## a single Ti adatom at a close-packed step of Ir(100)
RPBE results
remark: the same calculation in r2SCAN+rVV10 missed its lab check on metal adatoms
adsorption energy at the step foot, relative to the free atom (negative = bound): -7.214 eV

## a single Ni adatom at a B step (with a triangular microfacet) of Hf(0001)
DFT (PBEsol) results
remark: the same calculation in r2SCAN+rVV10 missed its lab check on metal adatoms
adsorption energy at the step foot, relative to the free atom (negative = bound): -6.088 eV

## a single Ag adatom at a B step (with a triangular microfacet) of Re(0001)
DFT (PBEsol) results
remark: the same calculation in r2SCAN+rVV10 missed its lab check on metal adatoms
adsorption energy at the step foot, relative to the free atom (negative = bound): -3.347 eV

## one Bi adatom at the A step of Au(111), the step with a square microfacet
r²SCAN+rVV10 results
remark: this method missed its lab check on metal adatoms
adsorption energy at the step foot, relative to the free atom (negative = bound): -3.648 eV

## individual Mo adatom at the Pd(111) B-step with triangular microfacets
r²SCAN+rVV10 results
remark: this method missed its lab check on metal adatoms; the adatom is metastable, as it's lower once it enters or rearranges the surface; functionals disagree on its spin; the slab's magnetism may be an artefact
adsorption energy at the step foot, relative to the free atom (negative = bound): -4.775 eV

## single Ru adatom at a B step (with a triangular microfacet) of Ru(0001), with Ni in every third edge site
r²SCAN+rVV10 results
remark: this method missed its lab check on metal adatoms; the program warned about an electronic state; functionals disagree on its spin; the slab's magnetism may be an artefact; the added element's arrangement is assumed
adsorption energy at the step foot, relative to the free atom (negative = bound): -5.813 eV

## individual Hf adatom at the Al(111) B-step with triangular microfacets
DFT (PBEsol) results
remark: the same calculation in r2SCAN+rVV10 missed its lab check on metal adatoms; the adatom is metastable, as it's lower once it enters or rearranges the surface
adsorption energy at the step foot, relative to the free atom (negative = bound): -5.816 eV

## individual Cu adatom at the Ag(111) B-step with triangular microfacets
RPBE results
remark: the same calculation in r2SCAN+rVV10 missed its lab check on metal adatoms
adsorption energy at the step foot, relative to the free atom (negative = bound): -2.396 eV

## a single W adatom at a B step (with a triangular microfacet) of Mg(0001)
RPBE results
remark: the same calculation in r2SCAN+rVV10 missed its lab check on metal adatoms; the adatom is metastable, as it's lower once it enters or rearranges the surface; functionals disagree on its spin
adsorption energy at the step foot, relative to the free atom (negative = bound): -3.101 eV

## a single Rh adatom at a close-packed step of Pt(100)
RPBE results
remark: the same calculation in r2SCAN+rVV10 missed its lab check on metal adatoms; functionals disagree on its spin
adsorption energy at the step foot, relative to the free atom (negative = bound): -4.398 eV

## one Pd adatom at the A step of Co(0001), the step with a square microfacet
r²SCAN+rVV10 results
remark: this method missed its lab check on metal adatoms
adsorption energy at the step foot, relative to the free atom (negative = bound): -4.794 eV

## one Al adatom at the A step of Zr(0001), the step with a square microfacet
RPBE results
remark: the same calculation in r2SCAN+rVV10 missed its lab check on metal adatoms; the slab's magnetism may be an artefact
adsorption energy at the step foot, relative to the free atom (negative = bound): -3.820 eV